Simulation summary

[RPBE//rev-vdW-DF2] SiHI(ads) on the mixed Mo–Si termination of tetragonal MoSi2(110) (remark: the same calculation in rev-vdW-DF2 missed its lab check; some starts fell apart, so it may be short-lived): energy of formation from SiH4(g), HI(g) and H2(g) = -1.16 eV
[PBEsol] BeTa2 (I4/mcm, #140), r2SCAN structure: Sharvin conductance per unit area through the (001) plane = 0.804 ×10¹⁵ S/m², Sharvin conductance per unit area through the (100) plane = 0.569 ×10¹⁵ S/m², Sharvin conductance per unit area through the (110) plane = 0.598 ×10¹⁵ S/m², Sharvin conductance per unit area through the (101) plane = 0.747 ×10¹⁵ S/m², Sharvin conductance per unit area through the (111) plane = 0.720 ×10¹⁵ S/m²
[HSE06 (partly with r2SCAN force constants) + T-matrix and Boltzmann transport] corundum (Al2O3), Al-site Ni (Ni_{Al}), charge -1, 2 unpaired electrons, no free-carrier scattering, 1e20 defects/cm³, averaged over directions (remark: the same calculation in r2SCAN missed its lab check on dopants that give free carriers; the defect's scattering is probably a little low; leaves out scattering by the defect's spin or reorientation): phononic thermal conductivity kph at 200 K = 57.1 W/m-K, phononic thermal conductivity kph at 400 K = 23.2 W/m-K, phononic thermal conductivity kph at 600 K = 15.2 W/m-K
[rev-vdW-DF2 on r2SCAN+rVV10 geometries] a-SiO2 with OH:Si = 1:6 (Si36O75H6 cell), reaction Si-O + H2 → Si-H + H-O of one molecule with one Si-O bond, at one 1.64 Å bond picked for a low transition state, with the attacked Si bonded to 4 O, and the leaving O to 2 Si at an angle of 120° to the bond (remark: not checked against measurements; the glass is a bond-switching model): reactant complex energy with respect to the isolated molecule and the empty glass = -0.18 eV
[r2SCAN+rVV10] bare NiSi(010) slab cut from the Pnma cell with b as its shortest edge, reaction SiMe3(NMe2) → SiMe3* + NMe2* (SiMe3(NMe2) = (dimethylamino)trimethylsilane), 1.13 nm² cell (remark: the slab has a lower form): q_Bader of the reacting Ni atom at the transition state = -0.33 e, q_Bader of the reacting N atom at the transition state = -1.52 e
[LDA] Al,Y-codoped polar orthorhombic (Pca2_1) ZrO2 with Al on 6.25% and Y on 6.25% of the cation sites and compensating vacancies on 3.12% of the O sites, stress-free, one quasi-random Zr28Al2Y2O62 cell (remark: not checked against measurements; a more distorted form of the stress-free polar phase is lower): Hill-averaged bulk modulus = 200 GPa, isotropic aggregate shear modulus, (GV + GR)/2 = 87 GPa
[transition-state theory on r2SCAN+rVV10] bare W(110) surface, reaction [C4H10O3P]H* + HfCp(NMe2)3 → [C4H10O3P]Hf(C5H5)(NMe2)2* + HNMe2 (HfCp(NMe2)3 = (cyclopentadienyl)tris(dimethylamido)hafnium) at a full inhibitor layer of butylphosphonic acid (bound by BuPO3H2 → PC4H10O3* + ½ H2; 5.4 per nm²), less one molecule per cell,, 1.48 nm² cell, gas at 10 Pa (remark: not checked against measurements; a higher saddle may lie on the way; an unconfirmed saddle; the reference layer relaxed to a lower form; with estimated vibrations): Arrhenius activation energy at 250 °C, relative to the adsorbed state = 1.23 eV, log10 of the forward prefactor in s⁻¹ at 250 °C, with the adsorbed state as the initial state = 8.2, log10[k(250 °C)/s⁻¹] for the adsorbed precursor state reacting = -3.7, log10 of the reaction probability at 250 °C = -17.8
[PBEsol] neodymium-doped HfO2 in the polar Pca2_1 phase, Nd on 12.5% of cation sites with compensating V_O on 3.12% of O sites, stress-free, one quasi-random Hf28Nd4O62 cell (remark: not checked against measurements; the polar phase is strongly distorted): a = 5.222 Å, b-axis lattice constant = 5.090 Å, lattice constant c = 5.137 Å
[ωB97X-D3(BJ)] the transition state of the gas-phase silylation Rh(acac)3 + SiH4 → Rh(SiH3)(acac)2 + Hacac, singlet path; Hacac: acetylacetone (enol), acac: acetylacetonate: forming H–O bond length = 1.46 Å, Mayer bond index for the forming H-O bond = 0.27
[a collision-limit estimate on r2SCAN-D4//PBE0-D3(BJ)] gas-phase reaction [Y(SiMe3)3]2 → 2 Y(SiMe3)3 (remark: not checked against measurements): log10 of an upper bound on the high-pressure rate constant in s⁻¹ at 200 °C = -18.3, log10 of an upper bound on the high-pressure rate constant in s⁻¹ at 300 °C = -11.3, log10 of an upper bound on the high-pressure rate constant in s⁻¹ at 400 °C = -6.4
[BEEF-vdW on rescaled rev-vdW-DF2 geometries] Zn in place of one Ni atom 4.2 Å below the Al/Ni-terminated NiAl(110) surface (remark: the same calculation in rev-vdW-DF2 missed its lab check on pure metals): E_sub (Zn from Zn(s), Ni to FM Ni(s)) = 1.55 eV
[CCSD(T)//ωB97X-D3(BJ)] gaseous GaMeBr, name: bromo(methyl)gallium (remark: not checked against measurements): IE_v = 7.93 eV, IE_ad = 6.88 eV, vertical electron affinity = 1.52 eV, adiabatic electron affinity (EA_a) = 2.03 eV, anion VDE = 2.45 eV